Compound & Space group & Case & Method & Remark & Result \\
\hline
Nb₂VC₂ & C2/m & - & GGA-PBEsol & - & density of states N(E) averaged over approximately EF ± 0.2 eV 0.470 states/eV per atom; modulus of rigidity (Hill average) 139.8 GPa; Hill Young's modulus EH 351.2 GPa; νH 0.256; longitudinal acoustic velocity (polycrystalline average) 7.674 km/s; aggregate shear-wave velocity VS 4.394 km/s \\
GeSi₂ & P6₃/mmc & neutral Ge self-interstitial, in the silicon-rich limit, using a cell of 36 atoms & DFT-LDA & doubtful: it includes the strain energy of another functional's geometry & formation energy E_f 2.55 eV \\
TiFeCoSn & F-43m & (110) facet, film 4.2 angstroms in thickness & r2SCAN+rVV10 & doubtful & E_vac − EF 4.42 eV \\
InAu₂Sb & P4/mmm & (110) facet, film 11.2 angstroms in thickness & r2SCAN+SOC & - & density of states N(E) averaged over approximately EF ± 0.2 eV 0.379 states/eV per atom \\
Ge₃As₂Sb & C2/m & - & rev-vdW-DF2 & - & enthalpy of formation 0.01 eV/atom \\
TiV₇ & R-3m & Ta replacing Ti, 1-in-4 replacement & PET-OMAD-S (machine-learned potential) & - & ΔE_sub -0.05 eV \\
Ta₆SbAs₈P₃ & P1 & near configuration & GGA-PBEsol & doubtful: the reference from which the result counts may be unsound & defect–defect interaction energy (negative if attractive) -0.046 eV \\
ScZn3AlO6 & R3m & Ga substituting for Zn (site 2 of 3), 1 in 12 & r²SCAN & - & lattice parameter a 3.217 angstrom; c-axis lattice parameter 41.36 angstrom; average bond length at the dopant site (4 nearest neighbors) 1.887 angstrom; change in average atomic volume 0.584 % \\
LaY₄Ag & P4/mmm & - & GGA-PBEsol & - & wavenumber of the lowest-lying optical phonon at the Brillouin zone centre (negative if imaginary) 52.61 1/cm \\
Zr₂Si (dizirconium silicide) & I4/mcm & Ba replacing Zr, 1-in-16 replacement & GGA-PBEsol & - & ΔE_sub 3.76 eV \\
FeCoSn₄ & I422 & (100) facet, film 9.5 angstroms in thickness & r²SCAN & - & calculated bandgap 0.00 eV \\
Sc₂Cu₂Bi & P4/mbm & (101) facet, film 6.7 angstroms in thickness & GGA-PBEsol & - & density of states N(E) averaged over approximately EF ± 0.2 eV 0.694 states/eV per atom \\
TiSiO4 & P63mc & - & GGA-PBEsol & - & volume 20.6 Å3/atom \\
V₅Ir & Cmmm & (100) facet, film 4.3 angstroms in thickness & r²SCAN & - & density of states N(E) averaged over approximately EF ± 0.2 eV 1.301 states/eV per atom \\
ordered CsLaS₀.₅Se₁.₅ & P3m1 & - & PBEsol+D3 & doubtful: it includes the strain energy of another functional's geometry & enthalpy of formation -1.96 eV/atom \\
Ta₅W₄Ru & P4/mmm & - & SCAN+rVV10 & - & density of states N(E) averaged over approximately EF ± 0.2 eV 0.470 states/eV per atom \\
WIr₂Al₈ & Immm & (001) facet, film 16.5 angstroms in thickness & r²SCAN & - & average nearest-neighbor distance ⟨dNN⟩ 2.564 angstrom; separation of the film's two opposite outermost atomic planes 15.04 angstrom; minimum atomic pair distance r_min 2.440 angstrom \\
ordered LaPd₂As₁.₅P₀.₅ & P-4m2 & neutral Pd vacancy (site 3 of 3), 40-atom supercell, referenced to the pure elements & r²SCAN & - & formation energy E_f 1.54 eV \\
Ta₂MoO₆ & P4₂/mnm & (001) facet, film 12.8 angstroms in thickness & r²SCAN & - & average nearest-neighbor distance ⟨dNN⟩ 1.970 angstrom; separation of the film's two opposite outermost atomic planes 11.54 angstrom; minimum atomic pair distance r_min 1.930 angstrom \\
Sc₄CP₂ & Pbam & (010) facet, film 10.3 angstroms in thickness & GGA-PBEsol & - & surface energy 1.78 J m⁻² \\
Cs2GeAs2 & Ibam & Se substituting for As, 1 in 12 & DFT-LDA & doubtful & calculated largest energy gap near the Fermi level 0.354 eV \\
Pd3As & P1 & neutral H interstitial, 32-atom cell, Pd-rich & r2SCAN+rVV10 & doubtful: it includes the strain energy of another functional's geometry & formation energy E_f 0.11 eV \\
Y₅HfN₆ & C2/m & neutral Y vacancy (site 2 of 3), 36-atom supercell, referenced to the pure elements & MACE-MPA-0 (machine-learned potential) & - & formation energy E_f 4.78 eV \\
ZrV2Ga4 & I4/mmm & (101) surface, 12.0 Å film & r²SCAN & - & surface energy 1.62 J m⁻² \\